We ran r²SCAN+rVV10 on AlCoGa₃RuSc₃ (P6̄) (remark: doubtful: it includes the strain energy of another functional's geometry) and found that its mixing enthalpy with respect to P6̄ Sc₃RuCoGa₄ and P6̄ Sc₃RuCoAl₄ is 33.85 meV/atom.